First-principles data

Q: What does PBEsol give for In3BiS2SeTe3 (Imm2) (remark: doubtful: the cell and its end members may not have kept one structure)?
A: The energy of mixing from In4S2SeTe3 and Bi4S2SeTe3 in the Imm2 structure is -0.475 meV/atom.